| Formula | Space group | Method | Energy of mixing from CaSc2O4 and CaIn2O4 in the Cmcm structure [meV/atom] |
|---|---|---|---|
| InSc3Ca2O8 | Cm | DFT-r2SCAN | 8.545 |